Calculated properties

equilibrium [SiO(OH)3]⁻ + C9H7NO ⇌ [Si(C9H6NO)(OH)4]⁻ in aqueous solution, ligand, in any protonation state: 8-hydroxyquinolinate / LC-ωPBE-D3(BJ)/SMD//B3LYP-D4 with no outer waters (remark: not checked against measurements, and ωB97M-V/SMD's mean absolute error on binding constants is 9.3 log units) / log10 equilibrium constant (25 °C): -4.4
complexation of aqueous Ru(OH)4(H2O)2 by C2H5NO2 to form Ru(C2H4NO2)(OH)3(H2O) plus 2 H2O, ligand, in any protonation state: glycinate / ωB97M-V/SMD//B3LYP-D4 with 12 explicit outer waters (remark: not checked against measurements, and ωB97M-V/SMD's mean absolute error on binding constants is 2.5 log units) / log10 equilibrium constant (25 °C): 4.6 / Δ_rG° at 25 °C: -26.2 kJ/mol
substitution step from [CrO2(OH)2] + C2H5NO2 to [CrO3(C2H5NO2)] + H2O in water, ligand, in any protonation state: glycinate / DLPNO-CCSD(T)/CBS//B3LYP-D4 plus ωB97M-V/SMD solvation with no outer waters (remark: not checked against measurements, and ωB97M-V/SMD's mean absolute error on binding constants is 9.3 log units; a large T1 diagnostic) / log10 equilibrium constant (25 °C): 6.8
substitution step from [MoO(OH)3(H2O)] + C6H6O2 to [MoO(C6H4O2)(OH)(H2O)2] + H2O in water, ligand, in any protonation state: catecholate / ωB97M-V/SMD//B3LYP-D4 with 12 explicit outer waters (remark: not checked against measurements, and ωB97M-V/SMD's mean absolute error on binding constants is 2.5 log units) / log10 equilibrium constant (25 °C): 3.2 / Δ_rG° at 25 °C: -18.4 kJ/mol
reaction [NbO(O2)2(H2O)2]⁻ + H2O2 ⇌ [Nb(O2)3(H2O)2]⁻ + H2O in aqueous solution, ligand, in any protonation state: peroxide / PBE0-D3(BJ)/SMD//B3LYP-D4 with 12 explicit outer waters (remark: not checked against measurements, and ωB97M-V/SMD's mean absolute error on binding constants is 2.5 log units) / log10 equilibrium constant (25 °C): 2.3
complexation of aqueous TeO(OH)2(H2O)2 by C6H8O7 to form Te(C6H6O7)(OH)2(H2O) plus 2 H2O, ligand, in any protonation state: citrate / r²SCAN-D4/SMD//B3LYP-D4 with 12 explicit outer waters (remark: not checked against measurements, and ωB97M-V/SMD's mean absolute error on binding constants is 2.5 log units) / log10 equilibrium constant (25 °C): 4.5
the aqueous equilibrium [As(C2H4NO2)(OH)5]⁻ + C2H5NO2 ⇌ [AsO(C2H4NO2)2(OH)2]⁻ + 2 H2O, ligand, in any protonation state: glycinate / PBE0-D3(BJ)/SMD//B3LYP-D4 with no outer waters (remark: not checked against measurements, and ωB97M-V/SMD's mean absolute error on binding constants is 9.3 log units) / log10 equilibrium constant (25 °C): -0.2
the aqueous equilibrium [As(C2H4NO2)(OH)2] + C2H5NO2 ⇌ [As(C2H4NO2)2(OH)] + H2O, ligand, in any protonation state: glycinate / ωB97M-V/SMD//B3LYP-D4 with 12 explicit outer waters (remark: not checked against measurements, and ωB97M-V/SMD's mean absolute error on binding constants is 2.5 log units; a species may have a lower form) / log10 equilibrium constant (25 °C): -6.7 / Δ_rG° at 25 °C: 38.1 kJ/mol
the aqueous equilibrium [NbO(C2H3O2)(OH)2(H2O)2] + C2H4O2 ⇌ [NbO(C2H3O2)(C2H4O2)(OH)2(H2O)] + H2O, ligand, in any protonation state: acetate / PBE0-D3(BJ)/SMD//B3LYP-D4 with no outer waters (remark: not checked against measurements, and ωB97M-V/SMD's mean absolute error on binding constants is 9.3 log units) / log10 equilibrium constant (25 °C): -1.5
complexation of aqueous TaO(OH)3(H2O)2 by C7H6O3 to form Ta(C7H4O3)(OH)3(H2O) plus 2 H2O, ligand, in any protonation state: salicylate / ωB97M-V/SMD//B3LYP-D4 with no outer waters (remark: not checked against measurements, and ωB97M-V/SMD's mean absolute error on binding constants is 9.3 log units) / log10 equilibrium constant (25 °C): 8.4 / Δ_rG° at 25 °C: -47.9 kJ/mol
complexation of aqueous Zr(OH)4(H2O)2 by C6H9NO6 to form Zr(C6H6NO6)(OH)(H2O)3 plus 2 H2O, ligand, in any protonation state: nitrilotriacetate / ωB97M-V/SMD//B3LYP-D4 with 12 explicit outer waters (remark: not checked against measurements, and ωB97M-V/SMD's mean absolute error on binding constants is 2.5 log units; a structure keeps a stray imaginary mode) / log10 equilibrium constant (25 °C): 21.9 / Δ_rG° at 25 °C: -125.2 kJ/mol
the aqueous equilibrium [TiO(C2H3O2)(OH)3(H2O)]²⁻ + C2H4O2 ⇌ [TiO(C2H3O2)2(OH)2]²⁻ + 2 H2O, ligand, in any protonation state: acetate / ωB97M-V/C-PCM//B3LYP-D4 with no outer waters (remark: not checked against measurements, and ωB97M-V/SMD's mean absolute error on binding constants is 9.3 log units) / log10 equilibrium constant (25 °C): 9.2
the aqueous equilibrium [TaO(OH)4(H2O)]⁻ + C2H5NO2 ⇌ [TaO(C2H4NO2)(OH)3]⁻ + 2 H2O, ligand, in any protonation state: acetohydroxamate / PBE0-D3(BJ)/SMD//B3LYP-D4 with 12 explicit outer waters (remark: not checked against measurements, and ωB97M-V/SMD's mean absolute error on binding constants is 2.5 log units) / log10 equilibrium constant (25 °C): 8.1
reaction [Ta(C2O4)2(OH)2(H2O)]⁻ + C2H2O4 ⇌ [Ta(C2O4)3(H2O)2]⁻ + H2O in aqueous solution, ligand, in any protonation state: oxalate / ωB97M-V/C-PCM//B3LYP-D4 with no outer waters (remark: not checked against measurements, and ωB97M-V/SMD's mean absolute error on binding constants is 9.3 log units) / log10 equilibrium constant (25 °C): -1.6
solution-phase equilibrium C2H5NO2 + [Zr(OH)2(H2O)6]²⁺ ⇌ [Zr(C2H4NO2)(OH)(H2O)4]²⁺ + 3 H2O (solvent: water), ligand, in any protonation state: acetohydroxamate / ωB97M-V/SMD//B3LYP-D4 with 12 explicit outer waters plus a DLPNO-CCSD(T) correction found without them (remark: not checked against measurements, and ωB97M-V/SMD's mean absolute error on binding constants is 2.5 log units) / log10 equilibrium constant (25 °C): 8.4
the aqueous equilibrium [Ta(C2H3O2)(OH)5]⁻ + C2H4O2 ⇌ [TaO(C2H3O2)2(OH)2(H2O)]⁻ + H2O, ligand, in any protonation state: acetate / PBE0-D3(BJ)/SMD//B3LYP-D4 with 12 explicit outer waters (remark: not checked against measurements, and ωB97M-V/SMD's mean absolute error on binding constants is 2.5 log units) / log10 equilibrium constant (25 °C): 1.7